Relaxed structures from a DFT study of Zn on Sn's site next to interstitial H in SnO2 (P42/mnm)

They can include metastable forms, forms that only their symmetry keeps from distorting, and reference structures, such as a clean host or a free molecule. Many lattices were held, and may come from another functional. Learned potentials proposed many of the starting structures, and made any amorphous part.

A supercell with the defect (1 H, 48 O, 23 Sn and 1 Zn atoms, charge -1), relaxed in r2SCAN:
73
Lattice="0 0 -9.602 -9.5191 0 3.2007 4.7596 9.5191 0" pbc="T T T"
H 0.135 3.123 -8.389
O -0.895 0.959 -7.991
Sn -2.411 2.383 -8.009
O 0.841 3.67 -7.979
O -0.911 5.71 -7.978
Sn 2.353 7.124 -8.03
O 0.902 8.597 -8.009
O -8.04 1.435 -6.379
O -3.291 1.437 -6.398
O -6.217 3.308 -6.383
O -1.481 3.308 -6.395
Sn -4.772 4.771 -6.396
Sn -0.066 4.807 -6.4
O -3.304 6.21 -6.389
O 1.477 6.168 -6.414
O -1.476 8.095 -6.393
O 3.276 8.069 -6.42
Sn -4.753 9.514 -6.403
Sn 0.001 9.516 -6.415
O -5.615 0.933 -4.794
O -0.911 0.922 -4.801
Sn -7.065 2.33 -4.794
Sn -2.379 2.368 -4.788
O -3.851 3.812 -4.801
O 0.89 3.831 -4.829
O -5.677 5.689 -4.793
O -0.923 5.71 -4.776
Sn -2.38 7.149 -4.797
Sn 2.384 7.131 -4.808
O -3.848 8.587 -4.802
O 0.923 8.577 -4.81
O -8.025 1.411 -3.203
O -3.272 1.445 -3.17
O -6.235 3.329 -3.207
O -1.466 3.309 -3.21
Sn -4.747 4.762 -3.201
Sn 0.013 4.752 -3.164
O -3.333 6.239 -3.217
O 1.477 6.209 -3.217
O -1.489 8.128 -3.216
O 3.287 8.07 -3.192
Sn -4.763 9.507 -3.202
Sn 0.032 9.511 -3.187
O -0.955 5.736 -1.69
O -0.891 0.932 -1.603
O -5.677 0.952 -1.614
Sn -7.16 2.39 -1.602
Sn -2.319 2.416 -1.562
O -3.828 3.833 -1.6
O 0.904 3.828 -1.613
O -5.671 5.691 -1.606
Sn -2.368 7.136 -1.613
Sn 2.356 7.116 -1.582
O -3.859 8.563 -1.606
O 0.904 8.582 -1.588
Zn -0.095 4.962 -0.095
Sn -4.79 0.021 0
O -8.047 1.426 -0.011
O -3.31 1.439 -0.007
O -6.217 3.314 -0.017
Sn -4.755 4.763 -0.002
O -3.306 6.216 -0.003
O 1.487 6.206 0.003
O -1.487 8.097 -0.003
O 3.306 8.091 -0.002
Sn -4.751 9.497 0.004
O -1.414 3.281 0.059
O -5.693 0.967 1.61
Sn -7.188 2.429 1.602
O -3.867 3.826 1.609
O -5.668 5.695 1.596
Sn -2.358 7.115 1.599
O -3.828 8.573 1.605

A supercell with the defect (1 H, 48 O, 23 Sn and 1 Zn atoms, charge -1), relaxed in HSE06:
73
Lattice="0 0 -9.602 -9.5191 0 3.2007 4.7596 9.5191 0" pbc="T T T"
H 0.133 3.116 -8.367
O -0.895 0.954 -7.991
Sn -2.414 2.382 -8.01
O 0.838 3.661 -7.965
O -0.916 5.709 -7.967
Sn 2.358 7.129 -8.029
O 0.902 8.6 -8.007
O -8.04 1.442 -6.38
O -3.293 1.44 -6.398
O -6.22 3.306 -6.384
O -1.484 3.306 -6.395
Sn -4.772 4.771 -6.396
Sn -0.068 4.809 -6.395
O -3.306 6.215 -6.388
O 1.476 6.175 -6.414
O -1.477 8.091 -6.392
O 3.278 8.066 -6.418
Sn -4.752 9.517 -6.403
Sn 0.002 9.514 -6.415
O -5.618 0.926 -4.797
O -0.91 0.92 -4.802
Sn -7.062 2.327 -4.795
Sn -2.379 2.369 -4.789
O -3.852 3.817 -4.8
O 0.891 3.836 -4.828
O -5.677 5.685 -4.794
O -0.926 5.707 -4.776
Sn -2.382 7.15 -4.796
Sn 2.383 7.131 -4.808
O -3.846 8.594 -4.801
O 0.923 8.581 -4.809
O -8.022 1.414 -3.202
O -3.275 1.448 -3.174
O -6.232 3.322 -3.209
O -1.469 3.304 -3.209
Sn -4.748 4.763 -3.202
Sn 0.012 4.753 -3.165
O -3.333 6.241 -3.216
O 1.478 6.215 -3.216
O -1.488 8.121 -3.216
O 3.289 8.068 -3.195
Sn -4.761 9.509 -3.202
Sn 0.03 9.509 -3.187
O -0.958 5.735 -1.697
O -5.678 0.945 -1.614
O -0.892 0.928 -1.605
Sn -7.159 2.39 -1.603
Sn -2.325 2.412 -1.564
O -3.831 3.836 -1.6
O 0.911 3.829 -1.628
O -5.671 5.688 -1.607
Sn -2.369 7.135 -1.613
Sn 2.361 7.12 -1.584
O -3.857 8.569 -1.605
O 0.906 8.587 -1.589
Zn -0.094 4.965 -0.097
Sn -4.79 0.019 -0.001
O -8.045 1.43 -0.012
O -3.314 1.439 -0.006
O -6.215 3.31 -0.019
Sn -4.755 4.763 -0.002
O -3.304 6.217 -0.002
O 1.497 6.223 0.002
O -1.484 8.09 -0.002
O 3.311 8.092 -0.002
Sn -4.75 9.499 0.003
O -1.429 3.269 0.055
O -5.694 0.96 1.609
Sn -7.187 2.429 1.599
O -3.869 3.828 1.61
O -5.667 5.692 1.594
Sn -2.36 7.115 1.601
O -3.827 8.579 1.604

A supercell with the defect (1 H, 48 O, 23 Sn and 1 Zn atoms, charge -1), relaxed in PBEsol:
73
Lattice="0 0 -9.602 -9.5191 0 3.2007 4.7596 9.5191 0" pbc="T T T"
H 0.096 3.115 -8.432
O -0.882 0.967 -7.99
Sn -2.413 2.38 -8.005
O 0.819 3.66 -7.997
O -0.894 5.716 -7.991
Sn 2.352 7.124 -8.03
O 0.891 8.59 -8.009
Sn -4.762 -0.001 -6.414
O -8.028 1.424 -6.382
O -3.28 1.426 -6.396
O -6.227 3.316 -6.383
O -1.494 3.315 -6.392
Sn -4.772 4.77 -6.394
Sn -0.066 4.802 -6.407
O -3.29 6.198 -6.389
O 1.488 6.155 -6.415
O -1.487 8.104 -6.394
O 3.264 8.077 -6.421
Sn -4.751 9.512 -6.402
O -5.604 0.948 -4.792
O -0.899 0.93 -4.799
Sn -7.073 2.335 -4.794
Sn -2.38 2.365 -4.784
O -3.862 3.801 -4.799
O 0.879 3.822 -4.831
O -5.664 5.7 -4.792
O -0.909 5.717 -4.777
Sn -2.377 7.147 -4.796
Sn 2.382 7.13 -4.809
O -3.857 8.575 -4.801
O 0.91 8.569 -4.811
O -8.015 1.402 -3.202
O -3.259 1.438 -3.163
O -6.251 3.343 -3.207
O -1.475 3.319 -3.207
Sn -4.746 4.76 -3.2
Sn 0.015 4.751 -3.165
O -3.32 6.229 -3.215
O 1.488 6.199 -3.216
O -1.5 8.138 -3.215
O 3.275 8.078 -3.192
Sn -4.762 9.506 -3.201
Sn 0.033 9.513 -3.187
O -0.939 5.742 -1.681
O -0.879 0.938 -1.602
O -5.667 0.963 -1.614
Sn -7.161 2.39 -1.602
Sn -2.311 2.419 -1.557
O -3.832 3.826 -1.596
O 0.886 3.825 -1.599
O -5.661 5.698 -1.606
Sn -2.364 7.135 -1.612
Sn 2.357 7.117 -1.581
O -3.869 8.551 -1.606
O 0.891 8.573 -1.585
Zn -0.088 4.97 -0.094
Sn -4.792 0.025 0.001
O -8.037 1.418 -0.009
O -3.298 1.434 -0.007
O -6.229 3.324 -0.016
Sn -4.756 4.764 -0.001
O -3.296 6.209 -0.004
O 1.499 6.19 0.002
O -1.499 8.108 -0.002
O 3.294 8.101 -0.001
Sn -4.749 9.493 0.005
O -1.397 3.281 0.07
O -5.683 0.981 1.61
Sn -7.193 2.433 1.602
O -3.875 3.818 1.609
O -5.656 5.705 1.597
Sn -2.355 7.112 1.599
O -3.838 8.561 1.605

A supercell with the defect (1 H, 48 O, 23 Sn and 1 Zn atoms, charge -1), relaxed in RPBE:
73
Lattice="0 0 -9.602 -9.5191 0 3.2007 4.7596 9.5191 0" pbc="T T T"
H 0.105 3.019 -8.302
O -0.842 1.023 -7.996
Sn -2.424 2.384 -8.015
O 0.807 3.637 -7.989
O -0.859 5.755 -7.986
Sn 2.349 7.121 -8.032
O 0.858 8.552 -8.013
O -7.992 1.389 -6.379
O -3.246 1.389 -6.403
O -1.518 3.348 -6.401
O -6.258 3.356 -6.386
Sn -4.774 4.777 -6.397
Sn -0.067 4.812 -6.4
O 1.521 6.122 -6.413
O -3.257 6.164 -6.389
O -1.518 8.14 -6.394
O 3.232 8.117 -6.426
Sn 0.002 9.514 -6.417
O -5.562 0.984 -4.795
O -0.868 0.966 -4.801
Sn -7.056 2.337 -4.797
Sn -2.378 2.368 -4.791
O -3.893 3.766 -4.806
O 0.848 3.79 -4.829
O -5.63 5.739 -4.791
O -0.877 5.758 -4.772
Sn 2.387 7.133 -4.81
Sn -2.377 7.152 -4.797
O -3.894 8.54 -4.804
O 0.881 8.532 -4.811
O -7.987 1.375 -3.208
O -3.228 1.405 -3.168
O -6.276 3.377 -3.208
O -1.512 3.362 -3.214
Sn -4.742 4.76 -3.203
Sn 0.016 4.752 -3.161
O -3.286 6.195 -3.216
O 1.525 6.159 -3.218
O 3.244 8.113 -3.19
O -1.533 8.181 -3.218
Sn -4.762 9.509 -3.204
Sn 0.036 9.511 -3.188
O -0.89 5.788 -1.677
O -5.637 0.999 -1.618
O -0.847 0.975 -1.607
Sn -7.163 2.392 -1.605
Sn -2.315 2.42 -1.564
O -3.867 3.79 -1.6
O 0.85 3.777 -1.601
O -5.629 5.735 -1.61
Sn -2.358 7.136 -1.613
Sn 2.351 7.112 -1.579
O -3.9 8.516 -1.61
O 0.858 8.535 -1.586
Zn -0.084 4.927 -0.081
Sn -4.795 0.026 -0.002
O -8.005 1.381 -0.013
O -3.268 1.391 -0.013
O -6.259 3.358 -0.017
Sn -4.757 4.766 -0.005
O 1.533 6.14 0.004
O -3.265 6.175 -0.006
O -1.532 8.146 -0.001
O 3.258 8.139 -0.002
Sn -4.748 9.491 0.002
O -1.455 3.328 0.056
O -5.652 1.015 1.61
Sn -7.193 2.427 1.6
O -3.912 3.787 1.608
O -5.623 5.745 1.594
Sn -2.354 7.112 1.598
O -3.866 8.527 1.605
Sn -4.753 9.515 3.196
